[r2SCAN] CuAl2 [I4/mcm], free-standing 2.9 nm thick (100) film, 29 atomic layers, both faces Al-terminated and cut 1.09 Å above the next Al layer, 300 K, current along [001], by projection on atomic spheres: share of the ballistic conductance (layer 13 from the top, Al) = 2.4 %, share of the ballistic conductance (layer 14 from the top, Al) = 2.5 %, share of the ballistic conductance (layer 15 from the top, Cu) = 6.0 %
[r2SCAN] NiSi [Pnma], free-standing 1.67 nm thick (001) film, 24 atomic layers, both faces Si-terminated and cut 0.59 Å above the next Ni layer, 300 K, current along [010], by projection on atomic spheres (remark: a slightly lower magnetic state may exist): share of the ballistic conductance (layer 1 from the top, Si) = 3.5 %, share of the ballistic conductance (layer 2 from the top, Ni) = 8.5 %, share of the ballistic conductance (layer 3 from the top, Ni) = 7.1 %, share of the ballistic conductance (layer 4 from the top, Si) = 1.6 %, share of the ballistic conductance (layer 5 from the top, Si) = 1.4 %, share of the ballistic conductance (layer 6 from the top, Ni) = 6.1 %
[r2SCAN] cobalt disilicide (CoSi2) [Fm-3m, no. 225], self-supporting film (orientation (100), thickness 1.24 nm), 9-atomic-layer slab, Si termination on both surfaces, ordered H overlayer adsorbed on the upper one at a coverage of 7.1 atoms/nm², 300 K, current ∥ [011], atomic-sphere projection: share of the ballistic conductance (layer 6 from the top, Co) = 15.1 %, share of the ballistic conductance (layer 7 from the top, Si) = 4.1 %, share of the ballistic conductance (layer 8 from the top, Co) = 21.1 %, share of the ballistic conductance (layer 9 from the top, Si) = 10.6 %
[r2SCAN] NbAs [I41md], free-standing 1.13 nm thick (112) film, 10 atomic layers, unlike faces with the top one Nb-terminated, 300 K, current along [1-10], by projection on atomic spheres (remark: magnetic here, unlike the bulk, perhaps spuriously; functionals differ widely on its moments; very sensitive to the Fermi level): share of the ballistic conductance (layer 1 from the top, Nb) = 38.5 %, share of the ballistic conductance (layer 2 from the top, As) = 2.3 %, share of the ballistic conductance (layer 3 from the top, Nb) = 12.6 %, share of the ballistic conductance (layer 4 from the top, As) = 1.4 %, share of the ballistic conductance (layer 5 from the top, Nb) = 8.8 %, share of the ballistic conductance (layer 6 from the top, As) = 1.0 %
[r2SCAN] molybdenum (Mo) [Im-3m, no. 229], self-supporting film (orientation (111), thickness 0.73 nm), 8 atomic layers thick, top surface covered by an ordered hydrogen overlayer at 5.8 atoms nm⁻², T = 300 K, current ∥ [10-1], from atomic-sphere projections: share of the ballistic conductance (layer 6 from the top) = 16.4 %, share of the ballistic conductance (layer 7 from the top) = 16.2 %, share of the ballistic conductance (layer 8 from the top) = 15.3 %
[r2SCAN] iridium (Ir) [Fm-3m, no. 225], suspended 1.68 nm diameter [100]-oriented nanowire, 60 atoms/cell, 300 K, I ∥ wire axis, site-projected within atomic spheres (remark: the k-mesh may miscount a channel): share of the ballistic conductance (on the undercoordinated atoms) = 53.0 %
[r2SCAN] ruthenium monoaluminide (RuAl) [Pm-3m, no. 221], self-supporting film (orientation (111), thickness 0.78 nm), 9-atomic-layer slab, Al termination on both surfaces, ordered H overlayer adsorbed on the upper one at a coverage of 6.5 atoms/nm², 300 K, current ∥ [10-1], atomic-sphere projection: share of the ballistic conductance (on the adsorbed H) = 0.4 %, share of the ballistic conductance (layer 1 from the top, Al) = 2.6 %, share of the ballistic conductance (layer 2 from the top, Ru) = 29.9 %, share of the ballistic conductance (layer 3 from the top, Al) = 1.3 %, share of the ballistic conductance (layer 4 from the top, Ru) = 14.3 %, share of the ballistic conductance (layer 5 from the top, Al) = 0.7 %
[PBEsol] cobalt monoaluminide (CoAl) [Pm-3m, no. 221], self-supporting film (orientation (110), thickness 1.2 nm), 6 atomic layers thick, top surface covered by an ordered chlorine overlayer at 8.9 atoms nm⁻², T = 300 K, current ∥ [001], from atomic-sphere projections (remark: the adsorbed atoms are so close that they probably repel and overlap): share of the ballistic conductance (layer 6 from the top, Al/Co) = 29.7 %
[r2SCAN] moly disilicide (MoSi2) [I4/mmm, no. 139], self-supporting film (orientation (110), thickness 0.68 nm), 3 atomic layers thick, top surface covered by an ordered fluorine overlayer at 5.6 atoms nm⁻², T = 300 K, current ∥ [1-1-1], from atomic-sphere projections: share of the ballistic conductance (on the adsorbed F) = 2.1 %, share of the ballistic conductance (layer 1 from the top, Mo/Si) = 47.0 %, share of the ballistic conductance (layer 2 from the top, Mo/Si) = 8.1 %, share of the ballistic conductance (layer 3 from the top, Mo/Si) = 42.8 %
[r2SCAN] intermetallic IrAl [Pm-3m, no. 221], self-supporting film (orientation (110), thickness 0.85 nm), 4 ML, T = 300 K, I ∥ [001], atomic-sphere projection: share of the ballistic conductance (layer 1 from the top, Al/Ir) = 29.5 %, share of the ballistic conductance (layer 2 from the top, Al/Ir) = 20.5 %
[r2SCAN] MoP [P-6m2], free-standing 0.84 nm thick (10-10) film, 6 atomic layers, unlike faces with the top one P-terminated, with 9.7 F atoms/nm² adsorbed in an ordered layer on the top face, 300 K, current along [0001], by projection on atomic spheres: share of the ballistic conductance (on the adsorbed F) = 1.0 %, share of the ballistic conductance (layer 1 from the top, P) = 1.5 %, share of the ballistic conductance (layer 2 from the top, Mo) = 37.7 %, share of the ballistic conductance (layer 3 from the top, P) = 2.2 %, share of the ballistic conductance (layer 4 from the top, Mo) = 15.5 %, share of the ballistic conductance (layer 5 from the top, P) = 2.1 %
[r2SCAN] tantalum monoarsenide (TaAs) [I4_1md, no. 109], suspended 1.24 nm diameter [100]-oriented nanowire, periodic Ta12As12 cell of 24 atoms, current parallel to the wire at 300 K, weighted by atomic-sphere projections (remark: partly reconstructed from the ideal cut; magnetic here, unlike the bulk, perhaps spuriously; its moments gain little, and may vanish with more k-points; very sensitive to the Fermi level): share of the ballistic conductance (on the undercoordinated atoms) = 63.0 %
[r2SCAN] wolfram (W) [Im-3m, no. 229], self-supporting film (orientation (100), thickness 3.01 nm), 19 ML, T = 300 K, I ∥ [001], atomic-sphere projection: share of the ballistic conductance (layer 7 from the top) = 3.3 %, share of the ballistic conductance (layer 8 from the top) = 4.6 %, share of the ballistic conductance (layer 9 from the top) = 3.2 %, share of the ballistic conductance (layer 10 from the top) = 4.9 %
[PBEsol] cobalt metal (Co) [P6_3/mmc, no. 194], self-supporting film (orientation (10-10), thickness 0.64 nm), 6 atomic planes, top and bottom Co-terminated, each 0.71 Å from the next plane inward as cut, 300 K, [1-210] transport direction, from projections on atom-centered spheres: share of the ballistic conductance (layer 1 from the top) = 18.1 %, share of the ballistic conductance (layer 2 from the top) = 15.8 %, share of the ballistic conductance (layer 3 from the top) = 16.1 %
[r2SCAN] Rh [Fm-3m], free-standing 1.76 nm thick (111) film, 8 atomic layers, with 8 N atoms/nm² adsorbed in an ordered layer on the top face, 300 K, current along [10-1], by projection on atomic spheres (remark: magnetic here, unlike the bulk, perhaps spuriously; functionals differ widely on its moments; the adsorbed layer is unstable against desorbing as molecules): share of the ballistic conductance (layer 6 from the top) = 11.4 %, share of the ballistic conductance (layer 7 from the top) = 13.4 %, share of the ballistic conductance (layer 8 from the top) = 14.2 %
[PBEsol] Pt [Fm-3m], free-standing 3.05 nm thick (110) film, 22 atomic layers, 300 K, current along [1-10], by projection on atomic spheres: share of the ballistic conductance (layer 1 from the top) = 5.2 %, share of the ballistic conductance (layer 2 from the top) = 4.7 %, share of the ballistic conductance (layer 3 from the top) = 4.3 %, share of the ballistic conductance (layer 4 from the top) = 4.4 %, share of the ballistic conductance (layer 5 from the top) = 4.1 %, share of the ballistic conductance (layer 6 from the top) = 4.6 %
[r2SCAN] scandium trialuminide (Al3Sc) [Pm-3m, no. 221], self-supporting film (orientation (100), thickness 1.02 nm), 5-atomic-layer slab, Al termination on both surfaces, ordered O overlayer adsorbed on the upper one at a coverage of 6 atoms/nm², 300 K, current ∥ [010], atomic-sphere projection: share of the ballistic conductance (on the adsorbed O) = 5.8 %, share of the ballistic conductance (layer 1 from the top, Al) = 7.2 %, share of the ballistic conductance (layer 2 from the top, Al/Sc) = 28.7 %, share of the ballistic conductance (layer 3 from the top, Al) = 8.2 %, share of the ballistic conductance (layer 4 from the top, Al/Sc) = 34.9 %, share of the ballistic conductance (layer 5 from the top, Al) = 15.2 %
[r2SCAN] intermetallic Mo3Al [Pm-3n, no. 223], self-supporting film (orientation (111), thickness 0.46 nm), 7 atomic layers, Al-terminated on both sides, T = 300 K, transport along [10-1], projected onto atomic spheres: share of the ballistic conductance (layer 7 from the top, Al) = 2.3 %
[r2SCAN] vanadium disilicide (VSi2) [P6_222, no. 180], suspended 0.79 nm diameter [2-1-10]-oriented nanowire, periodic V6Si12 cell of 18 atoms, current parallel to the wire at 300 K, weighted by atomic-sphere projections (remark: partly reconstructed from the ideal cut; magnetic here, unlike the bulk, perhaps spuriously; functionals differ widely on its moments): share of the ballistic conductance (on the undercoordinated atoms) = 97.0 %
[r2SCAN] copper (Cu) [Fm-3m, no. 225], self-supporting film (orientation (100), thickness 5.01 nm), 28 ML, T = 300 K, I ∥ [011], atomic-sphere projection: share of the ballistic conductance (layer 13 from the top) = 3.6 %, share of the ballistic conductance (layer 14 from the top) = 3.6 %
[r2SCAN] Al [Fm-3m], free-standing 2.1 nm diameter [111] nanowire, 151 atoms per repeat, 300 K, current along the wire, by projection on atomic spheres (remark: the k-mesh may miscount a channel): share of the ballistic conductance (on the undercoordinated atoms) = 43.0 %
[r2SCAN] nickel monoaluminide (NiAl) [Pm-3m, no. 221], self-supporting film (orientation (111), thickness 0.74 nm), 9-atomic-layer slab, Al termination on both surfaces, ordered N overlayer adsorbed on the upper one at a coverage of 7.1 atoms/nm², 300 K, current ∥ [10-1], atomic-sphere projection: share of the ballistic conductance (layer 6 from the top, Ni) = 25.5 %, share of the ballistic conductance (layer 7 from the top, Al) = 2.7 %, share of the ballistic conductance (layer 8 from the top, Ni) = 19.9 %, share of the ballistic conductance (layer 9 from the top, Al) = 3.7 %
[r2SCAN] rhodium aluminide (RhAl) [Pm-3m, no. 221], suspended 0.82 nm diameter [100]-oriented nanowire, periodic Al6Rh6 cell of 12 atoms, current parallel to the wire at 300 K, weighted by atomic-sphere projections: share of the ballistic conductance (on the undercoordinated atoms) = 85.0 %
[r2SCAN] tungsten silicide (WSi2) [I4/mmm, no. 139], self-supporting film (orientation (101), thickness 2.97 nm), 30-atomic-layer slab, Si-terminated on both sides, unrelaxed spacing of 0.99 Å to the subsurface W layer, T = 300 K, transport along [010], projected onto atomic spheres: share of the ballistic conductance (layer 13 from the top, Si) = 0.3 %, share of the ballistic conductance (layer 14 from the top, W) = 3.7 %, share of the ballistic conductance (layer 15 from the top, Si) = 0.3 %
[r2SCAN] elemental ruthenium (Ru) [P6_3/mmc, no. 194], self-supporting film (orientation (11-20), thickness 1.35 nm), 10 ML, T = 300 K, I ∥ [0001], atomic-sphere projection (remark: magnetic here, unlike the bulk, perhaps spuriously; functionals differ widely on its moments): share of the ballistic conductance (layer 1 from the top) = 12.6 %, share of the ballistic conductance (layer 2 from the top) = 9.6 %, share of the ballistic conductance (layer 3 from the top) = 9.5 %, share of the ballistic conductance (layer 4 from the top) = 9.1 %, share of the ballistic conductance (layer 5 from the top) = 9.2 %
[r2SCAN] osmium (Os) [P6_3/mmc, no. 194], suspended 0.95 nm diameter [10-10]-oriented nanowire, 24 atoms/cell, 300 K, I ∥ wire axis, site-projected within atomic spheres (remark: magnetic here, unlike the bulk, perhaps spuriously; functionals differ widely on its moments): share of the ballistic conductance (on the undercoordinated atoms) = 83.0 %
[r2SCAN] titanium disilicide (TiSi2) [Fddd, no. 70], self-supporting film (orientation (001), thickness 1.07 nm), cell axes a, b, c in order of increasing length, atomic layers: 5, temperature: 300 K, transport direction: [1-10], projection: atomic spheres (remark: magnetic here, unlike the bulk, perhaps spuriously; functionals differ widely on its moments): share of the ballistic conductance (layer 1 from the top, Ti/Si) = 30.8 %, share of the ballistic conductance (layer 2 from the top, Ti/Si) = 13.7 %, share of the ballistic conductance (layer 3 from the top, Ti/Si) = 16.0 %, share of the ballistic conductance (layer 4 from the top, Ti/Si) = 15.6 %, share of the ballistic conductance (layer 5 from the top, Ti/Si) = 23.9 %
[r2SCAN] nickel disilicide (NiSi2) [Fm-3m, no. 225], self-supporting film (orientation (111), thickness 4.97 nm), 48-atomic-layer slab, Si-terminated on both sides, unrelaxed spacing of 0.78 Å to the subsurface Ni layer, T = 300 K, transport along [10-1], projected onto atomic spheres: share of the ballistic conductance (layer 7 from the top, Si) = 1.1 %, share of the ballistic conductance (layer 8 from the top, Ni) = 4.3 %, share of the ballistic conductance (layer 9 from the top, Si) = 1.2 %, share of the ballistic conductance (layer 10 from the top, Si) = 1.2 %, share of the ballistic conductance (layer 11 from the top, Ni) = 4.1 %, share of the ballistic conductance (layer 12 from the top, Si) = 1.2 %
[r2SCAN] tantalum monophosphide (TaP) [I4_1md, no. 109], self-supporting film (orientation (001), thickness 1.14 nm), thickness 8 atomic layers, Ta-terminated upper face and a different lower face, T = 300 K, current flow along the less resistive in-plane <100> axis, decomposed by projection onto atom-centered spheres (remark: magnetic here, unlike the bulk, perhaps spuriously; functionals differ widely on its moments): share of the ballistic conductance (layer 7 from the top, Ta) = 15.8 %, share of the ballistic conductance (layer 8 from the top, P) = 9.4 %
[r2SCAN] cobalt monosilicide (CoSi) [P2_13, no. 198], self-supporting film (orientation (100), thickness 1.75 nm), film of 32 atomic layers, two mixed Co/Si surfaces cut 1.32 Å above the underlying Co/Si layer, current along the more poorly conducting in-plane <100> direction at 300 K, site-projected using atomic spheres (remark: magnetic here, unlike the bulk, perhaps spuriously; functionals differ widely on its moments): share of the ballistic conductance (layer 7 from the top, Co) = 3.1 %, share of the ballistic conductance (layer 8 from the top, Si) = 0.2 %, share of the ballistic conductance (layer 9 from the top, Si) = 0.2 %, share of the ballistic conductance (layer 10 from the top, Co) = 3.7 %, share of the ballistic conductance (layer 11 from the top, Co) = 3.3 %, share of the ballistic conductance (layer 12 from the top, Si) = 0.2 %
[r2SCAN] rhodium monosilicide (RhSi) [P2_13, no. 198], suspended 1.16 nm diameter [110]-oriented nanowire, periodic Rh27Si27 cell of 54 atoms, current parallel to the wire at 300 K, weighted by atomic-sphere projections: share of the ballistic conductance (on the undercoordinated atoms) = 74.0 %
[r2SCAN] ruthenium monosilicide (RuSi) [Pm-3m, no. 221], self-supporting film (orientation (110), thickness 0.82 nm), 4 ML, T = 300 K, I ∥ [001], atomic-sphere projection: share of the ballistic conductance (layer 1 from the top, Ru/Si) = 33.1 %, share of the ballistic conductance (layer 2 from the top, Ru/Si) = 16.9 %